Calculated properties

DFT (PBE) run on heazlewoodite (trinickel disulfide), (101̄1) slab, 8.1 Å film finished: mean nearest-neighbour distance = 2.223 Å, slab thickness d between the centres of the outermost atoms = 6.161 Å, shortest interatomic distance d_min = 2.199 Å